Simulation summary

We ran r2SCAN on r2SCAN+rVV10 geometries on a Ge atom (bonded to 2 Cl, and to O of the surface) of intact adsorbed GeCl2 on hydroxyl-covered (0001) face of alpha-Al2O3 bearing 15.3 bridged OH groups per square nanometre (adsorbate coverage of 0.73 per nm²) and found that its Bader charge of Ge (ground state) is 1.16 e, its Bader charge of Ge (with the core hole, counting its charge) is 1.45 e and its adsorbate's gain of Bader electrons with the core hole (which overstates the charge transfer) is 0.26.
We ran r2SCAN-D4//ωB97X-D3(BJ) on the gas-phase dissociative ionization e⁻ + 1-C4F8 → CF3CF2CFCF + F⁺ + 2 e⁻ (parent molecule: octafluoro-1-butene) and found that its thermochemical threshold energy at 0 K is 22.83 eV.
We ran B2GP-PLYP-D3(BJ)//ωB97X-D3(BJ) on TaS(g) + e⁻ → Ta⁻(g) + S(g) (remark: not checked against measurements; includes a large, rough spin-orbit shift; a ground state's spin is unsure; an atom's spin-orbit lowering may be too small) and found that its thermochemical threshold energy at 0 K is 5.77 eV.
We ran RPBE//rev-vdW-DF2 on the reaction of adsorbed H2O with adsorbed O to give 2 adsorbed OH on Ru(10-15) (remark: not checked against measurements) and found that its reaction energy (each species adsorbed separately) is -0.44 eV.
We ran ωB97M-V//r2SCAN+rVV10 with a CCSD(T) cluster correction on the etch step (*O)Si(OH)3 + H2O(g) → *OH + Si(OH)4(g) (H2O breaking the last Si-O back bond, with a neighbouring group of the surface as the proton's relay; once the site has reacted with 1 H2O) on amorphous SiO2 with 4.1 OH per nm² (at a site where one Si atom starts bonded to O at 1.61, O at 1.62, O at 1.63, O at 1.64 Å, 1.45 nm² cell) (remark: r2SCAN+rVV10 missed its lab check on barriers; one patch of a glass that a learned potential made; one site of one small amorphous model; the surface is metastable, as it has a lower form) and found that its activation barrier (from the adsorbed state) is 1.43 eV, its transition-state energy (relative to the separated reactants) is 0.85 eV, its reverse barrier (from the adsorbed products) is 1.32 eV and its overall barrier (largest rise from any state to a later one, desorption included) is 1.43 eV.
We ran ωB97M-V//ωB97X-D3(BJ) on the gas-phase dissociation TeCl(SMe) → TeCl + SMe (remark: not checked against measurements) and found that its bond dissociation energy at 0 K is 2.16 eV.
When O-vacancy defect near the interface of an amorphous Al2O3 film on amorphous In3GaZn2O8 (a-In3GaZn2O8 side, 2.6 Å from interface 1, local coordination 3 In + 1 Zn) is calculated with hybrid DFT (HSE06) (remark: one site in one model), the net spin moment (charge state 0) is 0.00 μB and the shortest distance across the vacancy, In-In (charge state 0) is 2.88 Å.
When gaseous MoO2Me⁻ (triplet, anion of: methyldioxomolybdenum) is calculated with ωB97X-D3(BJ) (remark: a ground state's spin is unsure), the Mo-O distance (center to ligand) is 1.735 Å, the Mo-C distance is 2.201 Å, the C-Mo-O angle is 116 degrees and the O-Mo-O angle is 128 degrees.